{"formula": "ordered FrBr0.4I0.6", "sg": "No. 12", "xc": "HSE12", "calculated E_gap [eV]": 4.8}
{"formula": "Ga5Ba5Si", "sg": "No. 187", "case": "Si_i×, 33-atom cell, chemical potentials of the pure elements", "xc": "HSE06", "remark": "doubtful: it includes the strain energy of another functional's geometry", "formation energy [eV]": 0.5}
{"formula": "AlTi2", "sg": "No. 189", "case": "(10-10) surface, 8.7 Å thick layer", "xc": "r2SCAN", "DOS near E_F (about ±0.2 eV) [states/eV per atom]": 0.761}
{"formula": "V2MgO6", "sg": "No. 12", "case": "Zn_V, site fraction 1/6", "xc": "HSE06", "calculated occupied-unoccupied gap [eV]": 1.358}
{"formula": "SnSr2O4", "sg": "No. 138", "xc": "r2SCAN+D3(BJ)-ATM", "heat of formation [eV per atom]": -2.7}
{"formula": "Lu4YLaN6", "sg": "No. 5", "xc": "r2SCAN", "remark": "doubtful: the cell and its end members may not have kept one structure", "ΔH_mix relative to LaY5N6 (C2/m) and LaLu5N6 (C2/m) [meV/atom]": 5.473}
{"formula": "Mo5Nb2Ta", "sg": "No. 139", "case": "H_i×, 32 atoms per supercell", "xc": "PBEsol", "DOS near E_F (about ±0.4 eV) [states/eV per atom]": 0.533}
{"formula": "MnAuZn6", "sg": "P4/mmm", "xc": "PBEsol", "DOS near E_F (about ±0.4 eV) [states/eV per atom]": 0.345, "spin polarization ratio near the Fermi energy [%]": -21.67, "Hill-averaged shear modulus G_H [GPa]": 41.13, "polycrystalline Young's modulus (Hill) [GPa]": 110.3, "C11 [GPa]": 171.0, "C12 [GPa]": 69.78}
{"formula": "V2Ti3ZrC6", "sg": "No. 12", "case": "(110) surface, 8.7 Å thick layer", "xc": "GAM", "remark": "doubtful: it includes the strain energy of another functional's geometry", "γ_surf [J m⁻²]": 2.0}
{"formula": "AlB2", "case": "(11-20) film, about 8 Å thick, with Sc for the outermost Al", "xc": "PBEsol", "vacuum work function [eV]": 3.8}
{"formula": "ZnTe", "sg": "F-43m", "case": "S substituting for Te, 12.5% S", "xc": "DD-RSH-CAM", "calculated maximum gap around the Fermi energy [eV]": 1.875, "calculated occupied-unoccupied gap [eV]": 1.875, "measured": "undoped ZnTe (cubic, F-43m): band gap = 2.25 eV (300 K)"}
{"formula": "Al3GaAs2Sb2", "sg": "No. 156", "case": "(11-20) surface, 6.3 Å thick layer", "xc": "PET-OMAD-S (machine-learned potential)", "γ_surf [J m⁻²]": 0.6}
{"formula": "Ir2HfSc", "case": "thin film exposing the (100) face, film thickness ~9 Å, {110}-oriented with respect to the parent cubic axes, Pt in place of the outermost Ir", "xc": "r2SCAN", "vacuum work function [eV]": 4.0}
{"formula": "TaCo4Cu", "sg": "F-43m", "case": "Li substituting for Cu, 1 in 4", "xc": "LDA", "DOS near E_F (about ±0.4 eV) [states/eV per atom]": 1.506, "spin polarization ratio near the Fermi energy [%]": -14.51, "net spin magnetic moment per cell [μ_B]": 3.262, "maximum local spin moment [μ_B]": 0.293}
{"formula": "WRb2ClI3Br2", "sg": "No. 8", "xc": "PBEsol", "DOS near E_F (about ±0.4 eV) [states/eV per atom]": 0.790, "Hill-averaged shear modulus G_H [GPa]": 5.29, "polycrystalline Young's modulus (Hill) [GPa]": 13.85, "highest Γ-point phonon frequency of the simulation cell [cm-1]": 303.8, "Poisson's ratio (Voigt–Reuss–Hill average)": 0.310, "longitudinal sound velocity v_l (polycrystalline) [km/s]": 1.962}
{"formula": "ordered Ba0.75Ca0.25", "sg": "No. 123", "xc": "r2SCAN", "lattice parameter a [Å]": 5.021, "unit-cell parameter c [Å]": 9.456, "ρ_calc [g/cm^3]": 3.149, "average nearest-neighbor distance [Å]": 4.224, "minimum interatomic distance [Å]": 4.182}
{"formula": "Zn2LaMg2", "case": "thin film exposing the (100) face, ≈9-Å-thick layer with the outermost La substituted by Sc, indices in the ordered crystal's lattice basis", "xc": "PBEsol", "DOS near E_F (about ±0.2 eV) [states/eV per atom]": 0.720}
{"formula": "Zn6RuFe", "sg": "No. 63", "xc": "r2SCAN", "remark": "not the ground state", "cell volume per atom [A^3/atom]": 13}
{"formula": "CuPdO2", "sg": "No. 166", "xc": "SOGGA11", "DOS near E_F (about ±0.4 eV) [states/eV per atom]": 0.808}
{"formula": "ZnBi2O4", "sg": "C2/m", "case": "(010) surface, 6.8 Å film", "xc": "BEEF-vdW", "electron affinity [eV]": 3.3}
{"formula": "Zn2Cd2Mg3O7", "sg": "No. 8", "case": "Cu_Mg (site 3 of 3), site fraction 1/9", "xc": "evGW0@r2SCAN", "calculated maximum gap around the Fermi energy [eV]": 1.629, "calculated occupied-unoccupied gap [eV]": 1.629}
{"formula": "InPtRhHf", "sg": "No. 119", "xc": "PBEsol", "C13 [GPa]": 169.6, "C33 [GPa]": 286.7, "C44 [GPa]": 83.38, "Poisson's ratio (Voigt–Reuss–Hill average)": 0.346, "longitudinal sound velocity v_l (polycrystalline) [km/s]": 4.379, "shear sound speed (polycrystalline) [km/s]": 2.125}
{"formula": "Pb5S2SeTe2", "sg": "No. 44", "case": "(010) surface, 9.3 Å thick layer", "xc": "r2SCAN", "γ_surf [J m⁻²]": 0.2}
{"formula": "Al8NbHf3", "sg": "No. 160", "xc": "HSE06", "DOS near E_F (about ±0.4 eV) [states/eV per atom]": 0.332}